Simulation summary

ordered ZrSe0.25S1.75 (R3m) was studied in PET-OMAD-S (machine-learned potential), where its isotropic shear modulus μ (Hill approximation) equals 26.89 GPa, its polycrystalline Young's modulus (Hill) equals 66.31 GPa, its highest Γ-point phonon frequency of the simulation cell equals 325.1 cm⁻¹, its enthalpy of mixing ΔH_mix from the Fd-3m end members ZrS2 and ZrSe2 equals -0.667 meV atom⁻¹, its Poisson's ratio ν_H in the Hill approximation equals 0.233 and its longitudinal wave velocity of the polycrystalline aggregate equals 4.366 km s⁻¹. Within PET-OMat-S (machine-learned potential), SrNi4P2 (P42/mnm) is found to have an isotropic shear modulus μ (Hill approximation) of 69.52 GPa, a polycrystalline Young's modulus (Hill) of 177.4 GPa, a C11 of 194.8 GPa, a C12 of 88.16 GPa, a C13 of 105.3 GPa and a C33 of 200.3 GPa. Within r2SCAN, Y3CuAg2 (P4/mmm) is found to have an isotropic shear modulus μ (Hill approximation) of 33.08 GPa, a polycrystalline Young's modulus (Hill) of 86.21 GPa, a C11 of 114.5 GPa, a C12 of 48.13 GPa, a C13 of 55.57 GPa and a C33 of 108.9 GPa. Within r2SCAN, Ga2PSb (Pmc21) is found to have an isotropic shear modulus μ (Hill approximation) of 43.39 GPa, a polycrystalline Young's modulus (Hill) of 107.2 GPa, a Poisson's ratio ν_H in the Hill approximation of 0.235, an empirically estimated Vickers hardness of 6.552 GPa, a longitudinal wave velocity of the polycrystalline aggregate of 5.004 km s⁻¹ and a polycrystalline shear wave velocity of 2.943 km s⁻¹. Ta2RuNiSi2 (R3m) was studied in MACE-MPA-0 (machine-learned potential), where its isotropic shear modulus μ (Hill approximation) equals 65.02 GPa, its polycrystalline Young's modulus (Hill) equals 177.7 GPa, its C11 equals 295.1 GPa, its C12 equals 169.2 GPa, its C13 equals 185.6 GPa and its C33 equals 340.4 GPa. ordered RbKCdSn0.5Si0.5 (Amm2) was studied in PBEsol, where its isotropic shear modulus μ (Hill approximation) equals 7.87 GPa, its polycrystalline Young's modulus (Hill) equals 20.19 GPa, its highest Γ-point phonon frequency of the simulation cell equals 287.6 cm⁻¹, its enthalpy of mixing ΔH_mix from the Amm2 end members RbKCdSn and RbKCdSi equals 0.782 meV atom⁻¹, its Poisson's ratio ν_H in the Hill approximation equals 0.283 and its longitudinal wave velocity of the polycrystalline aggregate equals 2.701 km s⁻¹. Within EAM (force field), CoNi4Cu5 (C2/m) is found to have an isotropic shear modulus μ (Hill approximation) of 71.60 GPa, a polycrystalline Young's modulus (Hill) of 183.9 GPa, a Poisson's ratio ν_H in the Hill approximation of 0.284, a longitudinal wave velocity of the polycrystalline aggregate of 5.155 km s⁻¹, a polycrystalline shear wave velocity of 2.831 km s⁻¹ and a Debye temperature Θ_D from the average sound velocity of 417.9 K. Within MACE-MPA-0 (machine-learned potential), FeTaNbO6 (Cm) is found to have an isotropic shear modulus μ (Hill approximation) of 45.04 GPa, a polycrystalline Young's modulus (Hill) of 118.2 GPa, a highest Γ-point phonon frequency of the simulation cell of 843.8 cm⁻¹, an enthalpy of mixing ΔH_mix from the C2/m end members FeNb2O6 and FeTa2O6 of -2.087 meV atom⁻¹, a Poisson's ratio ν_H in the Hill approximation of 0.312 and a longitudinal wave velocity of the polycrystalline aggregate of 5.229 km s⁻¹. Y2Ni2O5 (P42/m) was studied in PBEsol, where its isotropic shear modulus μ (Hill approximation) equals 70.95 GPa, its polycrystalline Young's modulus (Hill) equals 187.2 GPa, its C11 equals 271.0 GPa, its C12 equals 121.8 GPa, its C13 equals 98.96 GPa and its C33 equals 382.9 GPa. HfTi7Al2N6 (P3m1) was studied in PBEsol, where its isotropic shear modulus μ (Hill approximation) equals 156.2 GPa, its polycrystalline Young's modulus (Hill) equals 375.4 GPa, its C11 equals 422.8 GPa, its C12 equals 106.8 GPa and its C13 equals 113.8 GPa. Within SevenNet-0 (machine-learned potential), YMnNiGe2 (I-4m2) is found to have an isotropic shear modulus μ (Hill approximation) of 31.95 GPa, a polycrystalline Young's modulus (Hill) of 87.38 GPa, a C11 of 152.5 GPa, a C12 of 91.37 GPa, a C13 of 89.94 GPa and a C33 of 142.1 GPa. Nb2VW9 (Immm) was studied in PET-OMAD-S (machine-learned potential), where its isotropic shear modulus μ (Hill approximation) equals 99.33 GPa, its polycrystalline Young's modulus (Hill) equals 264.4 GPa, its highest Γ-point phonon frequency of the simulation cell equals 257.4 cm⁻¹, its enthalpy of mixing ΔH_mix from the Fm-3m end members VW3 and NbW3 equals 7.183 meV atom⁻¹, its Poisson's ratio ν_H in the Hill approximation equals 0.331 and its longitudinal wave velocity of the polycrystalline aggregate equals 4.865 km s⁻¹. Ba3LaO4 (I4/mmm) was studied in SevenNet-l3i5 (machine-learned potential), where its isotropic shear modulus μ (Hill approximation) equals 25.75 GPa, its polycrystalline Young's modulus (Hill) equals 67.72 GPa, its C11 equals 116.4 GPa, its C12 equals 53.92 GPa, its C13 equals 50.36 GPa and its C33 equals 56.54 GPa. Within PET-OMat-S (machine-learned potential), Mn2Fe2PdNi3 (P4/mmm) is found to have an isotropic shear modulus μ (Hill approximation) of 63.68 GPa, a polycrystalline Young's modulus (Hill) of 167.2 GPa, a C11 of 239.2 GPa, a C12 of 54.25 GPa, a C13 of 141.7 GPa and a C33 of 212.8 GPa. Within PET-MAD-S 1.6 (machine-learned potential), ZrTa5Ru8Ga2 (P2/m) is found to have an isotropic shear modulus μ (Hill approximation) of 63.87 GPa, a polycrystalline Young's modulus (Hill) of 171.6 GPa, a highest Γ-point phonon frequency of the simulation cell of 216.5 cm⁻¹, a Poisson's ratio ν_H in the Hill approximation of 0.344, a longitudinal wave velocity of the polycrystalline aggregate of 4.547 km s⁻¹ and a polycrystalline shear wave velocity of 2.219 km s⁻¹. Within SevenNet-l3i5 (machine-learned potential), V3CrPt12 (Im-3m) is found to have an isotropic shear modulus μ (Hill approximation) of 79.58 GPa, a polycrystalline Young's modulus (Hill) of 213.3 GPa, a highest Γ-point phonon frequency of the simulation cell of 199.2 cm⁻¹, an enthalpy of mixing ΔH_mix from the Pm-3m end members VPt3 and CrPt3 of -6.305 meV atom⁻¹, a Poisson's ratio ν_H in the Hill approximation of 0.340 and a longitudinal wave velocity of the polycrystalline aggregate of 4.333 km s⁻¹. Ag3ZnIn3 (P63/mmc) was studied in PET-OMAD-S (machine-learned potential) (remark: doubtful: the cell is unstable against strain in DFT), where its isotropic shear modulus μ (Hill approximation) equals 8.95 GPa, its polycrystalline Young's modulus (Hill) equals 25.74 GPa, its C11 equals 71.74 GPa, its C12 equals 61.88 GPa, its C13 equals 66.35 GPa and its C33 equals 107.4 GPa. Within PET-MAD-S 1.6 (machine-learned potential), ordered Mg0.5Hg0.5Se0.25Te0.75 (Pm) is found to have an isotropic shear modulus μ (Hill approximation) of 12.63 GPa, a polycrystalline Young's modulus (Hill) of 34.21 GPa, a highest Γ-point phonon frequency of the simulation cell of 263.3 cm⁻¹, a Poisson's ratio ν_H in the Hill approximation of 0.354, a longitudinal wave velocity of the polycrystalline aggregate of 3.119 km s⁻¹ and a polycrystalline shear wave velocity of 1.483 km s⁻¹. AgCuF6 (R-3) was studied in SevenNet-0 (machine-learned potential), where its isotropic shear modulus μ (Hill approximation) equals 13.22 GPa, its polycrystalline Young's modulus (Hill) equals 32.46 GPa, its C11 equals 30.97 GPa, its C12 equals 5.62 GPa, its C13 equals 17.46 GPa and its C33 equals 50.10 GPa. Ti2CuAl3 (P63/mmc) was studied in SevenNet-0 (machine-learned potential), where its isotropic shear modulus μ (Hill approximation) equals 49.37 GPa, its polycrystalline Young's modulus (Hill) equals 130.4 GPa, its C11 equals 201.2 GPa, its C12 equals 91.62 GPa, its C13 equals 82.34 GPa and its C33 equals 181.5 GPa. Sc3Cu2Ga9 (Immm) was studied in PET-OMAD-S (machine-learned potential), where its isotropic shear modulus μ (Hill approximation) equals 44.01 GPa, its polycrystalline Young's modulus (Hill) equals 113.0 GPa and its Poisson's ratio ν_H in the Hill approximation equals 0.284. LiLuS2 (R-3m) was studied in PBEsol, where its isotropic shear modulus μ (Hill approximation) equals 36.30 GPa, its polycrystalline Young's modulus (Hill) equals 89.20 GPa, its C11 equals 128.8 GPa, its C12 equals 31.85 GPa, its C13 equals 24.72 GPa and its C33 equals 84.32 GPa. Zr3AuC (Cmcm) was studied in MACE-MPA-0 (machine-learned potential), where its isotropic shear modulus μ (Hill approximation) equals 55.18 GPa, its polycrystalline Young's modulus (Hill) equals 146.2 GPa, its Poisson's ratio ν_H in the Hill approximation equals 0.325, its longitudinal wave velocity of the polycrystalline aggregate equals 4.911 km s⁻¹, its polycrystalline shear wave velocity equals 2.501 km s⁻¹ and its Debye temperature Θ_D from the average sound velocity equals 317.4 K. SrMg4Ga2 (Cmmm) was studied in PET-OMAD-S (machine-learned potential), where its isotropic shear modulus μ (Hill approximation) equals 23.92 GPa, its polycrystalline Young's modulus (Hill) equals 59.46 GPa, its Poisson's ratio ν_H in the Hill approximation equals 0.243, its longitudinal wave velocity of the polycrystalline aggregate equals 4.625 km s⁻¹, its polycrystalline shear wave velocity equals 2.695 km s⁻¹ and its Debye temperature Θ_D from the average sound velocity equals 311.3 K.